Calculated properties

Crystal	Symmetry	System	Functional	Remark	Surface formation energy [J/m²]	lab value
antifluorite lithium sulfide	-	(110) facet, slab thickness = 4.0 Å	PBE	-	0.47	-
Al2O3	R3m	(11-20) surface, 9.1 Å film	vdW-DF-cx	doubtful: it includes the strain energy of another functional's geometry	1.80	Al2O3 (phase not stated): mean surface energy = 0.905 J/m² (face)
YSc4N5	C2/m	(100) surface, 9.4 Å film	PET-OMAD-S (machine-learned potential)	-	2.96	-
WC-type niobium nitride	-	(112̄0) facet, slab thickness = 7.4 Å	PET-OMat-S (machine-learned potential)	-	2.73	-
Fe2TiO5	Cmcm	(001) surface, 15.2 Å film	MACE-MPA-0 (machine-learned potential)	not the ground state	0.95	-
beryllium oxide	#136	(001) facet, slab thickness = 8.1 Å	WC	doubtful: it includes the strain energy of another functional's geometry	2.28	-
ordered Sn₀.₅Si₀.₅O₂	#65	(010) facet, slab thickness = 9.7 Å	r2SCAN	-	1.53	-
PtCu3	C2/m	(010) surface, 5.4 Å film	PBEsol	-	2.06	-
zinc-blende gallium phosphide	#216	(110) facet, slab thickness = 11.7 Å	PBE+D3(BJ)	-	1.01	surface energy = 1.5 J/m² (single crystal, (110) face, indentation bend fracture)
Hf3CoPd2Ge3	Amm2	(010) surface, 17.7 Å film	r2SCAN	-	2.11	-
TiIrSi₂	#11	(001) facet, slab thickness = 12.0 Å	PET-OMAD-S (machine-learned potential)	-	2.19	-
B₂AsSb	#160	(112̄0) facet, slab thickness = 5.3 Å	r2SCAN	doubtful: it includes the strain energy of another functional's geometry	1.35	-